Simulation summary

Q: What does DFT-r2SCAN give for Y2Cu7Al (space group P-4m2)?
A: The real part of the dielectric function at 633 nm is -12 and the dielectric loss factor ε″ at 633 nm wavelength is 9.4.

Task: estimate the DFT-r2SCAN result for SrAg9Zn2 (space group I41/amd).
Answer: real part of the dielectric function at 633 nm -20 and dielectric loss factor ε″ at 633 nm wavelength 5.4

Q: What does DFT-r2SCAN give for Sc2Ir5ZnB2 (space group P4/mbm)?
A: The real part of the dielectric function at 633 nm is 12 and the dielectric loss factor ε″ at 633 nm wavelength is 22.

Q: What does DFT-r2SCAN give for tetragonal ZrRh2Pt (space group P4/mmm, #123)?
A: The real part of the dielectric function at 633 nm is 6.9 and the dielectric loss factor ε″ at 633 nm wavelength is 17.

Task: estimate the DFT-r2SCAN result for L21 Co2ZrAl.
Answer: real part of the dielectric function at 633 nm 10 and dielectric loss factor ε″ at 633 nm wavelength 18

Q: What does DFT-r2SCAN give for cubic Mn3Ni9Ga3Al (space group Pm-3m, #221)?
A: The real part of the dielectric function at 633 nm is 0.45 and the dielectric loss factor ε″ at 633 nm wavelength is 16.

Task: estimate the DFT-r2SCAN result for tetragonal Ni6SnGe (space group P4/mmm, #123).
Answer: real part of the dielectric function at 633 nm -16 and dielectric loss factor ε″ at 633 nm wavelength 23

Q: What does DFT-r2SCAN give for orthorhombic Mg5Ag2In2 (space group Cmce, #64)?
A: The real part of the dielectric function at 633 nm is -28 and the dielectric loss factor ε″ at 633 nm wavelength is 16.

Task: estimate the DFT-r2SCAN result for monoclinic Sr2MgSn2 (space group C2/m, #12).
Answer: real part of the dielectric function at 633 nm 13 and dielectric loss factor ε″ at 633 nm wavelength 19

Task: estimate the DFT-r2SCAN result for monoclinic La5Pd5Zn2 (space group C2/m, #12).
Answer: real part of the dielectric function at 633 nm -4.4 and dielectric loss factor ε″ at 633 nm wavelength 14

Task: estimate the DFT-r2SCAN result for Li3Pt2P (space group I41/amd).
Answer: real part of the dielectric function at 633 nm 3.0 and dielectric loss factor ε″ at 633 nm wavelength 21

Task: estimate the DFT-r2SCAN result for Sr4YTi3O12 (space group Im-3m).
Answer: real part of the dielectric function at 633 nm 4.2 and dielectric loss factor ε″ at 633 nm wavelength 0.19

Q: What does DFT-r2SCAN give for trigonal Sc3NiPd2 (space group P-3m1, #164)?
A: The real part of the dielectric function at 633 nm is -3.8 and the dielectric loss factor ε″ at 633 nm wavelength is 7.7.

Task: estimate the DFT-r2SCAN result for orthorhombic LaRe4GeSi (space group Amm2, #38).
Answer: real part of the dielectric function at 633 nm 14 and dielectric loss factor ε″ at 633 nm wavelength 13

Task: estimate the r2SCAN+rVV10 result for monoclinic La4AsSeS2 (space group P2/m, #10).
Answer: real part of the dielectric function at 633 nm 1.1 and dielectric loss factor ε″ at 633 nm wavelength 1.6

Task: estimate the DFT-r2SCAN result for orthorhombic Y3Rh2Al9 (space group Immm, #71).
Answer: real part of the dielectric function at 633 nm -1.4 and dielectric loss factor ε″ at 633 nm wavelength 26

Task: estimate the r2SCAN+rVV10 result for rhombohedral SrLaSeS (space group R3m, #160).
Answer: real part of the dielectric function at 633 nm 1.3 and dielectric loss factor ε″ at 633 nm wavelength 2.8

Task: estimate the DFT-r2SCAN result for cubic LaMgCuAu (space group F-43m, #216).
Answer: real part of the dielectric function at 633 nm -7.8 and dielectric loss factor ε″ at 633 nm wavelength 13

Task: estimate the DFT-r2SCAN result for hexagonal Mg3Rh2AuIn3 (space group P-62m, #189).
Answer: real part of the dielectric function at 633 nm -1.9 and dielectric loss factor ε″ at 633 nm wavelength 16

Q: What does DFT-r2SCAN give for FeNi7 (space group Fm-3m)?
A: The real part of the dielectric function at 633 nm is -15 and the dielectric loss factor ε″ at 633 nm wavelength is 26.

Task: estimate the DFT-r2SCAN result for MgZn2-type KPb2.
Answer: real part of the dielectric function at 633 nm -11 and dielectric loss factor ε″ at 633 nm wavelength 14

Task: estimate the DFT-r2SCAN result for tetragonal MgPd9Bi2 (space group P4/mmm, #123).
Answer: real part of the dielectric function at 633 nm -3.1 and dielectric loss factor ε″ at 633 nm wavelength 36

Task: estimate the DFT-r2SCAN result for Cr2NiRh (space group P4/mmm).
Answer: real part of the dielectric function at 633 nm 11 and dielectric loss factor ε″ at 633 nm wavelength 24

Q: What does DFT-r2SCAN give for orthorhombic YRuZn (space group Imma, #74)?
A: The real part of the dielectric function at 633 nm is -4.6 and the dielectric loss factor ε″ at 633 nm wavelength is 23.

Q: What does DFT-r2SCAN give for hexagonal Zr5Si3N (space group P6_3/mcm, #193)?
A: The real part of the dielectric function at 633 nm is 8.8 and the dielectric loss factor ε″ at 633 nm wavelength is 19.

Task: estimate the DFT-r2SCAN result for orthorhombic Ti6NbIr5 (space group Immm, #71).
Answer: real part of the dielectric function at 633 nm 2.7 and dielectric loss factor ε″ at 633 nm wavelength 36

Q: What does DFT-r2SCAN give for orthorhombic Ca8Mg2In (space group Imm2, #44)?
A: The real part of the dielectric function at 633 nm is -7.9 and the dielectric loss factor ε″ at 633 nm wavelength is 8.3.

Task: estimate the DFT-r2SCAN result for cubic Nb6WIn (space group Pm-3, #200).
Answer: real part of the dielectric function at 633 nm -5.5 and dielectric loss factor ε″ at 633 nm wavelength 28

Q: What does DFT-r2SCAN give for tetragonal Hf2GeSb3 (space group P-4m2, #115)?
A: The real part of the dielectric function at 633 nm is 14 and the dielectric loss factor ε″ at 633 nm wavelength is 23.

Q: What does r2SCAN+rVV10 give for monoclinic Ge2SbS3 (space group P2_1/m, #11)?
A: The real part of the dielectric function at 633 nm is 9.9 and the dielectric loss factor ε″ at 633 nm wavelength is 5.4.

Task: estimate the DFT-r2SCAN result for monoclinic Sr2Pd3Ga2 (space group C2/m, #12).
Answer: real part of the dielectric function at 633 nm -4.6 and dielectric loss factor ε″ at 633 nm wavelength 9.6

Task: estimate the DFT-r2SCAN result for Rh2PdIn3 (space group P4/mmm).
Answer: real part of the dielectric function at 633 nm -2.2 and dielectric loss factor ε″ at 633 nm wavelength 11